DFT results

r2SCAN+rVV10 run on InSb15Br48(210) surface (Cm) finished: surface energy = 0.16 J/m2
r2SCAN meta-GGA run on Sr4IrO6 (R-3c) finished: formation energy = -2.50 eV/atom
r2SCAN meta-GGA run on Rb8Li8Mg7TiO16 (P1) finished: formation energy = -2.08 eV/atom
HSEsol run on InAlO3 (P63/mmc) finished: volume = 10.6 Å³/atom
r2SCAN meta-GGA run on Föppl-structure Li2O2(10-10) surface finished: adsorption energy of whole CH4 in r2SCAN = -0.14 eV
r2SCAN meta-GGA run on Cu16Zn8Sn7MoS32 (I-4) finished: volume = 19.7 Å³/atom
r2SCAN+rVV10 run on Ba2CuScO4 (P4/mmm) finished: volume = 16.8 Å³/atom
DD-r2SCANH with spin-orbit coupling run on stannite CuZn2InSe4 finished: excess of the least direct gap over the band gap by DD-r2SCANH = 0.00 eV
r2SCAN meta-GGA run on PdCu3Ga8 (P4/mmm) finished: net magnetic moment = 0.00 μB/atom
r2SCAN meta-GGA run on Co7Ni3 (Amm2), nickel self-interstitial (remark: with the framework broken) finished: binding energy of one added Ni atom = -3.62 eV
r2SCAN meta-GGA run on Ca2MgGe2 (C2/m) finished: formation energy = -0.64 eV/atom
r2SCAN meta-GGA run on hexagonal Nb5Si3(10-12) surface finished: work function = 4.26 eV
r2SCAN meta-GGA run on YRh2Si2 (I4/mmm) finished: mean energy of a set of vacancies = 2.11 eV
r2SCAN meta-GGA run on Mn5Cd2Si (I4/mmm) (remark: the magnetic order is undecided) finished: largest atomic moment = 3.77 μB, magnetisation = 0.26 T, size of the spin polarisation at Fermi level = 1 %, lead of parallel spins over the best other order = -118 meV per magnetic atom
r2SCAN meta-GGA run on Ta2NbAu2 (I4/mmm) finished: formation energy = -0.18 eV/atom
r2SCAN meta-GGA run on Ag8Cu8Hg8Ge7MoS32 (I-4) finished: shear modulus = 21 GPa, Young's modulus = 57 GPa
DD-r2SCANH with spin-orbit coupling run on CsLuCdTe3 (Cmcm) finished: theoretical band gap = 2.39 eV
r2SCAN meta-GGA run on Li3Ir (Fm-3m) (remark: with most of the surface rearranged) finished: elongation of the equilibrium shape = 1, flatness of the equilibrium shape = 1, share of the equilibrium shape on its main form of face = 100 %, sphericity of the equilibrium shape = 0.95
LDA against the same mixture relaxed again run on MoCoB (Pnma), compare: mixture finished: energy in LDA above the mixture of its competing phases = -58 meV per atom
r2SCAN meta-GGA run on YZn3Ga (I4mm) finished: volume = 17.8 Å³/atom
learned potential, on a structure that it relaxed and DFT didn't run on LaPd4Si2(001) surface (P42/mnm), slab: large finished: adsorption energy of O by a learned potential, on a structure that it relaxed and DFT didn't = -1.86 eV
the study of adsorption in HSE06 (starting from r2SCAN's structures) run on Nb14S5(100) surface (Pnma) finished: adsorption energy of H by HSE06 = -1.18 eV
r2SCAN meta-GGA run on InNb3O9 (P21/c) finished: net magnetic moment = 0.00 μB/atom
the study of a defect (r2SCAN+rVV10, against HSE06's band edges) run on wurtzite CdTe (P63mc), Pb on Te's site finished: defect's formation energy in mid-gap, under the growth that favours it = 2.07 eV
r2SCAN meta-GGA run on ZrTi3As4 (P3m1), oxygen at an interstitial site finished: change of the cell's net moment with one O atom added = 0.00 μB
r2SCAN meta-GGA run on Tb2MgGe2 (P4/mbm) finished: formation energy = -0.89 eV/atom
r2SCAN meta-GGA run on cuprite Cu2O finished: density = 6.21 g/cm³, energy above competing phases = 27 meV/atom, cohesive energy = 4.03 eV/atom; vs lab value: density 6.1 g/cm³, cohesive energy 3.77 eV per atom (heats of formation)
r2SCAN+rVV10 run on Zn3WN4 (Pmn21) finished: volume = 12.1 Å³/atom
r2SCAN meta-GGA run on Sc4In3Ga (P4/mmm) finished: formation energy = -0.57 eV/atom
the study of a molecule's splitting in DFT (r2SCAN, on a path from the gas that only a learned potential relaxed) run on Ba3Rh4Zn4 (I-43m), (110) surface (remark: on (110)) finished: barrier to splitting gaseous H2 in r2SCAN = 0 eV
r2SCAN+rVV10 run on Sr2IrZn (R3m) finished: bulk modulus = 28 GPa
r2SCAN meta-GGA run on ScTaO4 (I41md), neutral vacancy on the oxygen sublattice finished: change of the net moment by a vacancy = 0.00 μB